First-principles data

According to DFT (PBEsol), a (112̄0) slab of potassium mercury phosphide K₄HgP₂ (R3̄m, rhombohedral) (11.2 Å thick film) has a surface energy σ of 0.3 J/m^2.
According to DFT-LDA, Cd substituting for Ga (next to 1 Ga and 3 Se) in Ga2SeS (P-6m2) (1 in 16) (remark: doubtful) has a M_tot per cell of 0.013 μ_B and a largest local spin magnetic moment μ_spin of 0.001 μ_B.
At the r2SCAN meta-GGA level, Cs2SnBrI5 (I4mm) shows a lattice constant a of 8.316 Å and a c-axis lattice parameter of 11.67 Å.
According to AM05, Li4Na2HgPb (P4/mmm) has a computed E_gap of 0.0 eV.